| Compound | Symmetry | System | Theory | Remark | Result |
|---|---|---|---|---|---|
| isolated slab with 5 metal-atom layers built from bulk P42/nmc HfO2 in the (101) orientation | - | orientation given for a 3.6 × 3.6 × 5.2 Å bulk cell, each surface with 2 NH in place of 2 O per 45 Å² | r²SCAN+rVV10 | not checked against measurements; it may have no barrier to the lower form; sensitive to the arrangement of H; only metastable; the k-mesh can miss a band edge | two-surface average ionization energy (IE) 5.54 eV; mean of the top- and bottom-surface EAs 1.48 eV; calculated band gap (counting any surface states) 4.06 eV |
| porous low-k organosilicate glass (SiCOH) with two methyl groups per three Si atoms (simulated as Si27C18O45H54) | - | one triplet O2 molecule, most stable location in one simulation box, center-to-nearest-atom distance in undisturbed glass: 2.9 Å, shortest contact: O···H 2.65 Å | r²SCAN on r²SCAN+rVV10 geometries | not checked against measurements; the glass is a bond-switching model; the search can miss sites where the gas takes an electron or reacts | E_sol (vs. free gas, < 0 if bound) -0.07 eV |
| tetragonal (P42/nmc) HfO2 with N on 1.56% of the anion sites and F on 1.56% of the anion sites | - | no external stress, supercell composition Hf32O62NF | DFT (LDA) | not checked against measurements | tr(ε∞)/3 5.24 |
| polar o-ZrO2 with 6.25% of the cations replaced by Sc and 1.56% of the O sites left vacant as compensation | - | (001) epitaxial film, biaxial strain of +3%, alloy modelled by one Zr30Sc2O63 SQS, spatially uniform switching where the spacer layers turn polar and the polar layers turn into spacers | r²SCAN+rVV10 | - | mean anion displacement relative to the cations 0.444 Å; path-averaged Z* per anion -1.83 e |
| amorphous In-Ga-Zn-O (In:Ga:Zn = 2:1:1) | - | Ga atom (bonded to 4 O; 3.88 Å from the defect) at interstitial H (charge +1; as a hydroxyl; nearest metals Zn at 2.3 Å, Zn at 2.3 Å, In at 2.6 Å, Ga at 2.8 Å and In at 3.0 Å) | LAK on r²SCAN geometries | such values missed their lab check; a learned potential made the glass | ⁷¹Ga C_Q 22.9 MHz |
| Si–N bond cleavage by aqueous OH⁻ in the silicon nitride cluster model Si(NH2)3-NHSi(OH)3 | - | 3 additional explicit H₂O, etchant at 1 mol L⁻¹, associative reaction path | r²SCAN-D4/SMD//B3LYP-D4 | this method missed its lab check | G_rel of the 4th intermediate (adduct, 25 °C, separated reactants as reference) -9.5 kJ mol⁻¹; Gibbs energy at 25 °C of the fifth transition state, in which the silicon–nitrogen bond breaks, measured from the separate reactants -2.7 kJ mol⁻¹; Gibbs free energy of the product complex relative to the separated reactants at 25 °C -71.8 kJ mol⁻¹ |
| polar orthorhombic (Pca21) Hf0.5Zr0.5O2 with Be on 3.12% of the cation sites and compensating vacancies on 1.56% of the O sites | - | stress-free, one quasi-random Zr16Hf15BeO63 cell, uniform polarization reversal through the tetragonal structure | DFT (PBEsol) | the same calculation in r2SCAN+rVV10 missed its lab check; real films switch at far lower fields | Ec,int from the path's maximum slope, forward direction 13.4 MV/cm; intrinsic coercive field from max. dE/dP along the path, backward switching 9.7 MV/cm |
| bare W(110) surface | - | reaction Hf(NEtMe)4 → C12H31HfN4* + H* (by C-H scission; Hf(NEtMe)4 = tetrakis(ethylmethylamido)hafnium) at a full inhibitor layer of butylphosphonic acid (bound by BuPO3H2 → PC4H10O3* + ½ H2; 5.4 per nm²), less one molecule per cell,, 10 Pa gas pressure, 1.48 nm² cell | transition-state theory on rev-vdW-DF2//r²SCAN+rVV10 | not checked against measurements; a higher saddle may lie on the way; an unconfirmed saddle; assumes that the H is carried off; the reference layer relaxed to a lower form; with estimated vibrations | log10 of the net rate per site in s⁻¹ at 150 °C, ignoring competing reactions -33.4; log10 of the net rate per site in s⁻¹ at 250 °C, ignoring competing reactions -28.4; log10 of the net rate per site in s⁻¹ at 350 °C, ignoring competing reactions -25.0 |
| nickel monosilicide (NiSi) | Pnma | vacancy-mediated migration of Zn, at a Si lattice site with a paired Si vacancy, cell axes ordered b < a < c | PBEsol on r²SCAN geometries | not checked against measurements | impurity–vacancy binding energy (positive if attractive) -0.11 eV |
| TaCl5 on the TiN(111) surface with a full monolayer of O substituting for the next N layer | - | adsorbed without dissociation, 1.08/nm² | r²SCAN+rVV10 | an idealized termination | shortest non-bonded adsorbate Ta to surface O distance 3.42 Å; largest Δd(Ta-Cl) on adsorption 0.041 Å |
| amorphous SiO2 with 4.1 OH per nm², carrying the product of O-H* + Ru(dmpd)2 → O-Ru(dmpd)* + Hdmpd | - | H2 adsorbed, 10 Pa gas pressure, 1.45 nm² cell | transition-state theory on r²SCAN+rVV10 | not checked against measurements; one patch of a glass that a learned potential made; the precursor's own reaction is doubtful; the slab has a lower form | log10 of the equilibrium fractional coverage by the intact molecule at 250 °C, ignoring reactions -5.5 |
| wurtzite-structure (B4) CoO(0001) with 5.7 bridging OH per nm², standing in for the native oxide of cobalt | - | reaction MoCl5 → MoCl4* + Cl*, A = 1.40 nm² per cell | optB88-vdW//r²SCAN+rVV10 | not checked against measurements; its electronic state is in doubt; other bonds change too; this method nearly closes the oxide's gap | annealed-surface reaction energy, separated reactants to adsorbed products -4.11 eV |
| Si28B6P4O75 glass (a borophosphosilicate with Si, B and P in the atomic proportions 14:3:2) | - | reaction Si-O + HF → Si-F + H-O of one molecule with one Si-O bond, bond with the minimum transition-state energy among those sampled | r²SCAN+rVV10 | barely checked against measurements; the glass is a bond-switching model; probably about 0.2 eV too low, to judge by coupled cluster on molecules | ETS − E(lowest state of the molecule beside the bond) 0.89 eV |
| bare MgO(100) | - | one impact of a neutral 35 eV Ar atom, incident along the normal, on a line that passes 1.09 Å from O at the top and 1.11 Å from Mg at the top, slab at 0 K | r²SCAN molecular dynamics | one trajectory, not a mean | maximum penetration depth of Ar below the topmost surface atom (negative if above it) 0.49 Å; minimum projectile–Mg separation during the impact 1.59 Å; minimum projectile–O separation during the impact 1.70 Å |
| one H2O molecule on free-standing monolayer 1H-MoS2 with two S vacancies, one in each face and as close as they can be | - | - | HSE06-D3(BJ) on r²SCAN+rVV10 geometries | r2SCAN+rVV10 missed its lab check on the few such cases measured; one such state, which may not be the lowest | energy relative to the free gas (dissociated and chemisorbed) -2.18 eV |
| Cl substituting for Si at the coincidence interface of tetragonal MoSi2(110) with Ti(0001) | - | substituting on the most compressed Si site, one solute atom per 0.71 nm², matched at 4:9 surface cells, rotated by 0.1°, Ti strained by 2.8% and 2.5% | DFT (r2SCAN) | not checked against measurements; an idealized interface, with no sites tried inside the Ti; a lower structure may exist; a lower, rearranged form isn't counted | segregation energy relative to a substitutional site in bulk MoSi2 (negative = favorable segregation) -1.98 eV |
| the gas-phase dissociative ionization e⁻ + GaMe2(tBu) → GaMe(tBu)⁺ + CH3 + 2 e⁻ | - | - | PBE0-D3(BJ)//ωB97X-D3(BJ) | not checked against measurements | Eth (thermochemical, 0 K) 8.79 eV |
| monoclinic HfO2 (P21/c) alloyed with Y and Nb at 12.5% and 12.5% of the metal sites, respectively | - | fully relaxed, single Hf24Y4Nb4O64 SQS | DFT (PBEsol) | not checked against measurements | shortest pseudocubic lattice parameter 5.114 Å; intermediate axis length of the pseudocubic unit cell 5.199 Å; max(apc, bpc, cpc) 5.283 Å |
| bare Cu(111) surface | - | reaction [C8H17S]* + HfCp(NMe2)3 → NMe2* + [C8H17S]Hf(C5H5)(NMe2)2 (HfCp(NMe2)3 = (cyclopentadienyl)tris(dimethylamido)hafnium) at a full inhibitor layer of 1-octanethiol (bound by OctSH → C8H17S* + ½ H2; 6.1 per nm²), less one molecule per cell,, 10 Pa gas pressure, 1.48 nm² cell | transition-state theory on rev-vdW-DF2//r²SCAN+rVV10 | not checked against measurements; a lower path may exist; from a constrained structure, not a true saddle; with estimated vibrations | log10(k/s⁻¹) from the adsorbed state at 250 °C -51.7 |
| amorphous In-Ga-Zn-O (In:Ga:Zn = 5:1:6) | - | O atom (bonded to 2 In and 2 Zn; 2.27 Å from the defect) at interstitial H (charge +1; as a hydroxyl; nearest metals Zn at 2.3 Å, In at 2.4 Å, In at 2.5 Å, Zn at 2.6 Å and In at 3.0 Å) | HSE06 on r²SCAN geometries | such values missed their lab check; a learned potential made the glass | oxygen-17 quadrupolar coupling C_Q 1.15 MHz |
| O-enriched TiN(001)/monoclinic ZrO2(010)/TiN(001) heterostructure (O excess of 5.5 nm⁻²) | - | O atom (bonded to 1 Ti at 1.77 Å and 1 Zr at 1.99 Å with an angle of 143°; 3.9 Å from the defect's centre; 1.8 Å into the monoclinic ZrO2(010) from the electrode's outer plane) at Al on Zr's site (3.4 Å into the monoclinic ZrO2(010) from the electrode's outer plane) in a stack | LAK ΔSCF on r²SCAN geometries | atoms' shifts narrowly missed their lab check; one small model of the interface; includes a wider rearrangement of the stack; atoms move off their sites | O 1s chemical shift relative to the same atom in the absence of the defect -0.66 eV |
| alpha-LuAlB4 | - | relaxed using the r2SCAN functional, c the shortest axis and b the longest | DFT (PBEsol) | - | G/A (ballistic) across (001) 0.454 ×10¹⁵ S/m²; G/A (ballistic) across (100) 0.259 ×10¹⁵ S/m²; G/A (ballistic) across (010) 0.257 ×10¹⁵ S/m²; G/A (ballistic) across (110) 0.257 ×10¹⁵ S/m²; G/A (ballistic) across (101) 0.413 ×10¹⁵ S/m²; G/A (ballistic) across (011) 0.440 ×10¹⁵ S/m² |
| one Sc atom on free-standing graphene with a six-atom hole (one ring) whose 6 rim atoms are replaced by N | - | - | r²SCAN+rVV10 | this method missed its lab check | depth of the deepest binding site below the free-atom energy (positive if bound) 7.46 eV; adsorption energy at the most stable site relative to bulk Sc, negative if more stable than the bulk -3.26 eV; energy of the lowest-energy site referenced to the adatom on the pristine sheet -5.90 eV |
| the gas-phase reaction Zn(NMe2)(OH) → Zn(NMe2) + OH | - | - | a collision-limit estimate on ωB97M(2)//PBE0-D3(BJ) | not checked against measurements | upper limit of log10 k∞ (k∞ in s⁻¹) at 200 °C -29.1; upper limit of log10 k∞ (k∞ in s⁻¹) at 300 °C -20.9; upper limit of log10 k∞ (k∞ in s⁻¹) at 400 °C -15.2 |